| crystal | symmetry | theory | mean interband ε2 from 800 to 2500 nm |
|---|---|---|---|
| LaTiNbIr2 | I-4m2, No. 119 | r²SCAN | 28 |